Computed values

1. FrMn(SeO4)2 in C2/m: hybrid DFT (HSE06) calculated energy gap 2.79 eV